Simulation summary

intermetallic Sc₂CoAl₃ (P6₃/mmc, no. 194), nickel incorporated on the cobalt sublattice (Ni_Co), Ni doping level: 25%
functional: PBEsol
N(E) within ~0.4 eV of E_F: 0.786 states/eV per atom

Ti2MnSe6 (C2/m)
functional: rVV10
N(E) within ~0.4 eV of E_F: 0.435 states/eV per atom
spin polarisation near the Fermi level: -9.41 %
maximum atom-resolved spin moment: 2.818 μ_B

diiron silicide (P3̄m1, no. 164), osmium incorporated on the iron sublattice (Os_Fe) (next to 8 Fe), substituted fraction x = 1/24
functional: PBEsol+DMFT
largest lasting magnetic moment of any d shell in the paramagnetic regime: 2.356 μ_B
maximum equal-time d-shell moment: 2.614 μ_B

BaI4 (P-1), (100) surface, 11.5 Å film
functional: r²SCAN
electron affinity (EA): 4.5 eV

barium ruthenium aluminum oxide (Ba₂RuAlO₆) (R3̄m, no. 166), neutral ruthenium-on-aluminum antisite (Ru_Al) (site 2 of 2), 40-atom supercell
functional: HSE12s
remark: not the ground state
calculated energy gap between occupied and unoccupied states: 1.077 eV
cell spin magnetic moment: 11 μ_B
maximum atom-resolved spin moment: 1.887 μ_B

VFe5S8 (Pm)
functional: PBEsol
remark: doubtful: the cell and its end members may not have kept one structure
formation energy referenced to the P63/m phases of V₃S₄ and Fe₃S₄: -29.84 meV/atom

intermetallic Au₃Cu₈ (C2/m, no. 12), neutral gold vacancy (V_Au) (next to 12 Cu), 33-site supercell, μ_Au at the Au-rich limit
functional: PBEsol
ΔE_f: 1.7 eV

iron palladium boride (Fe₂PdB₂) (P4/mbm, no. 127)
functional: PBEsol
ΔE_f: -0.2 eV atom⁻¹

intermetallic Pt₂Pd₅Al (Pbam, no. 55), neutral nitrogen interstitial (Nᵢ), 32-atom supercell
functional: r²SCAN
N(E) within ~0.4 eV of E_F: 0.851 states/eV per atom

thortveitite-type YPS, platinum incorporated on the silicon sublattice (Pt_Si), substituted fraction x = 1/6
functional: r²SCAN
ΔE_sub: 10.8 eV

calcium zinc oxide (CaZnO₂) (Pmmn, no. 59)
functional: PBEsol
remark: doubtful
hole effective mass (harmonic mean over directions): 0.856 m0

intermetallic MgNi (P6₃/mmc, no. 194)
functional: MACE-MPA-0 (machine-learned potential)
ΔE_f: -0.2 eV atom⁻¹

La₂NTe(001) (P4/nmm, no. 129), slab thickness = 9.3 Å
functional: rMS-RPBEl
E_vac − E_F: 1.4 eV

RhCu2Al3 (P-3m1)
functional: SOGGA
N(E) within ~0.2 eV of E_F: 0.230 states/eV per atom

Ba2GaSnP (P-1), neutral Ba vacancy (3-fold site), 30-atom cell
functional: PBEsol
remark: doubtful
cell spin magnetic moment: 0.456 μ_B
maximum atom-resolved spin moment: 0.046 μ_B

MoFe2Al (Fm-3m)
functional: MGGAC
remark: not the ground state; doubtful
magnetization M: 0.8 μB per atom

intermetallic WPd₅Cu₄ (P4/mmm, no. 123), neutral tungsten-on-copper antisite (W_Cu) (site 1 of 2), 40-atom supercell
functional: r²SCAN
N(E) within ~0.4 eV of E_F: 0.591 states/eV per atom

intermetallic ScPdGa(112̄0) (P6̄m2, no. 187), slab thickness = 13.1 Å
functional: PBEsol
surface energy γ: 1.7 J/m²

AlSnS2 (R-3m), (11-20) surface, 3.5 Å film
functional: SCAN+rVV10
E_vac − E_F: 5.1 eV

Ta4NbIr5 (P4/mmm), Ti substituting for Ta (site 2 of 2), 1 in 16
functional: r2SCAN+SOC
remark: doubtful: it includes the strain energy of another functional's geometry
ΔE_sub: -0.4 eV

rubidium silver tantalum sulfide (Rb₂AgTaS₄) (Fddd, no. 70), (010) facet, slab thickness = 10.1 Å
functional: LDA
electron affinity (EA): 3.2 eV

tantalum molybdenum nitride (TaMo₂N₃) (P3̄1m, no. 162), (101̄0) facet, slab thickness = 12.9 Å
functional: HSE06
E_vac − E_F: 3.7 eV

CsRbAuP (Ama2)
functional: r²SCAN
B_0: 20 GPa

4H-cadmium dibromide, two-dimensional crystal, 4 monolayers
functional: LDA
conduction-band effective mass: 0.25 m0